Calculated properties

With G0W0@r²SCAN, we obtain for monoclinic GaCaH5 (space group P21, #4) a theoretical band gap by G0W0 of 6.78 eV.
With G0W0@r²SCAN, we obtain for Bi4SiTe7 (space group P-3m1) a theoretical band gap by G0W0 of 0.98 eV.
Calculations on tetragonal Ga2MgSiN4 (space group I-42m, #121) with G0W0@r²SCAN yield a theoretical band gap by G0W0 of 4.66 eV.
Calculations on monoclinic Be2MgSe3 (space group Cc, #9) with G0W0@r²SCAN yield a theoretical band gap by G0W0 of 4.39 eV.
With G0W0@r²SCAN, we obtain for cubic AlSc3O6 (space group Ia-3, #206) a theoretical band gap by G0W0 of 5.62 eV.
Calculations on MgTeO4 (space group P21/c) with G0W0@r²SCAN yield a theoretical band gap by G0W0 of 4.19 eV.
Calculations on orthorhombic IrSnSe (space group Pbca, #61) (against: InP) with G0W0@r²SCAN yield a theoretical band gap by G0W0 of 1.10 eV.
Calculations on monoclinic Cd2MgTe3 (space group Cc, #9) with G0W0@r²SCAN yield a theoretical band gap by G0W0 of 2.43 eV.
Calculations on 6H-Ta2Ba4O9 (space group P63/m, #176) with G0W0@r²SCAN yield a theoretical band gap by G0W0 of 6.20 eV.
With G0W0@r²SCAN, we obtain for rhombohedral thallium hafnium bromide (Tl2HfBr6) (space group R-3, #148) a theoretical band gap by G0W0 of 5.10 eV.
Calculations on orthorhombic Sb3AsS6 (space group Pmc21, #26) with G0W0@r²SCAN yield a theoretical band gap by G0W0 of 1.49 eV.
Calculations on orthorhombic Be2HgSe3 (space group Fdd2, #43) with G0W0@r²SCAN yield a theoretical band gap by G0W0 of 2.88 eV.